DFT results

| compound | system | theory | IE_v [eV] |
|---|---|---|---|
| gaseous CFBr3 | name: tribromofluoromethane | ωB97M-V//ωB97X-D3(BJ) | 10.57 |